DFT results

compound, symmetry, case, method, remark, result
amorphous oxide with a metal composition of In:Ga:Zn = 1:1:2, -, "O atom (bonded to 1 Ga and 3 Zn; 3.53 Å from the defect) at interstitial H (charge +1; as a hydroxyl; nearest metals Ga at 2.5 Å, In at 2.6 Å, In at 2.7 Å, Ga at 2.9 Å and Zn at 3.0 Å)", HSE06 on r2SCAN geometries, "such values missed their lab check; a learned potential made the glass; the sign means little, as η is near 1", ¹⁷O quadrupolar coupling constant C_Q -3.63 MHz
oxygen vacancy with added NH near the interface of orthorhombic HfO2(100) on amorphous SiO2, -, "at a depth of 0.7 Å in orthorhombic HfO2, measured from interface 1", r2SCAN meta-GGA, one site in one model; a lower state of another sort isn't counted; the passivant doesn't stay bonded at the defect; its depth differs with its charge; not checked against measurements, "NH-radical binding energy (bound if >0), q = +2 before and after binding 2.15 eV"
breaking of the silicon-silicon bond in Si(SiH3)F2-SiH3 (a molecular model of silicon) by the HF2⁻ ion in water, -, "without additional explicit water molecules, etchant 1 mol L⁻¹, associative route", PBE0-D3(BJ)/SMD//B3LYP-D4, this method missed its lab check; with so few waters the barrier may be far off, largest free energy barrier at 25 °C measured from the reactants or any preceding minimum 58.3 kJ mol⁻¹; per-bond log10 TST rate (rate in s⁻¹) for 1 M etchant at T = 25 °C 2.6
α-cristobalite SiO2(101) surface with a single-silanol density of 4.9 nm⁻², -, "reaction O-Fe(iPr-amd)* + H2 → O-FeH* + HiPr-amd (co-reactant's ligand exchange; following O-H* + Fe(iPr-amd)2 → O-Fe(iPr-amd)* + HiPr-amd; the grafted Fe is bonded to one O and one OH of the surface; iPr-amd = N,N'-diisopropylacetamidinato), 1.63 nm² supercell", r2SCAN+rVV10, this method missed its lab check on barriers; a lower path may exist, "barrier height referenced to the adsorbed state 0.67 eV; TS energy vs. separated reactants 0.59 eV; reverse activation barrier measured from the adsorbed final state 0.86 eV; max(Ej − Ei) over all states i and later states j of the reaction path, including the desorbed state 1.69 eV"
bare Mo(110), -, "ordered monolayer of the carboxylic acid C12H25NO2 (R-COOH → RCOO* + ½ H2, R = 11-aminoundecyl), 3.58 molecules per nm², 1 per cell", r2SCAN+rVV10 on rev-vdW-DF2 geometries, not checked against measurements, bare-substrate work function 4.76 eV
(10-14) CoCl2 surface, -, "reaction Co* + 2 Cl* + N2H4(g) → Co vacancy + CoCl2(N2H4)(g) at a top Co atom (originally bonded to 5 Cl), 1.49 nm² supercell", r2SCAN+rVV10, not checked against measurements, overall reaction energy per atom removed 1.52 eV
β-Ga2O3, C2/m, "Li on Ga's site next to N on O's site, charge +1, spin 1, on the Ga site with 4 O at a mean 1.84 Å and the O site with 3 Ga at a mean 1.91 Å, about C1 symmetry, nucleus: Ga with 5 O at 1.92 to 2.04 Å and 1 N at 2.20 Å, 2.2 Å from the atom with the most spin", PBEsol on HSE06 geometries, "the sign means little, as η is near 1", nuclear quadrupole coupling constant (NQCC) of gallium-69 14.9 MHz
dissociation of adsorbed MoOI2 into MoOI* and I* on Si-terminated Mo5Si3(110), -, -, rev-vdW-DF2, this method puts whole depositions too far uphill, ΔEr (each adsorbed species calculated separately) -0.12 eV